First-principles data

[PET-OMAD-S (machine-learned potential)] zinc-blende GaN in F-43m: bulk modulus B_0 = 180 GPa [measured: GaN (P63mc): bulk modulus 180 GPa]
[PET-MAD-S 1.6 (machine-learned potential)] Cd5Hg5S2Se8 in No. 8: V/N = 29 Å^3/atom
[PET-OMat-S (machine-learned potential)] MnPtP in No. 216: G_VRH = 20.18 GPa, isotropic Young's modulus in the Voigt–Reuss–Hill (VRH) scheme = 57.36 GPa, C11 = 139.8 GPa, C12 = 112.7 GPa, C44 = 26.29 GPa, Poisson's ratio (Hill) = 0.421
[HSEsol] hexagonal CdSe: calculated E_gap = 1.5 eV [measured: band gap 1.74 eV (α, 298 K)]